Calculations on a neutral As-on-Ti antisite in Cu4TiP2As2 [#123] (relative to the pure elements, supercell of 36 atoms) with optB88-vdW (remark: doubtful: it includes the strain energy of another functional's geometry) yield an E_f of 4.2 eV. Calculations on a two-dimensional (2D) nanosheet of InGaSSe [#156] (1L) with HSE06@PBE (remark: doubtful) yield an ionization potential of 6.3 eV.